DFT results

1. Al4P3As (Cm, no. 8): GGA-PBEsol (remark: doubtful) mean electron effective mass 0.31 electron masses
2. SiC (silicon carbide) (P-6m2, no. 187): rev-vdW-DF2 formation energy 1.12 eV per atom [experimental value: SiC (cubic, beta, F-43m): formation enthalpy -65.3 kJ/mol (298.15 K)]
3. K5NaSe3 (P-62m, no. 189): SevenNet-l3i5 (machine-learned potential) (remark: without LO-TO splitting) highest zone-center phonon frequency 204 cm⁻¹
4. Sc3Mn3Sn2 (P-6m2, no. 187): MACE-MPA-0 (machine-learned potential) elastic constant C44 21.09 GPa, Poisson's ratio (Hill average) 0.297, longitudinal speed of sound in a polycrystal 3.677 km/s, transverse speed of sound in a polycrystal 1.974 km/s, elastic Debye temperature 244.4 K
5. TeSe (P4/mmm), -2.25% uniaxial strain along [110]: GGA-PBEsol density of states within about 0.2 eV of the Fermi level 0.528 states/eV per atom, mean Fermi velocity 14.05 10⁵ m/s
6. Mg6SeTe5 (P-3m1, no. 164): GGA-PBEsol hole mass (harmonic mean over directions) 0.345 m_e
7. ZrSiC2 (P3m1, no. 156), with the lattice vectors of TaSiC2: r²SCAN computed band gap 0.79 eV
8. In2Al2As2SbP (Pm), -2% biaxial strain in the (100) plane: GGA-PBE longest distance from P to its first shell of neighbours 2.620 Å, strain normal to the (100) plane 1.973 %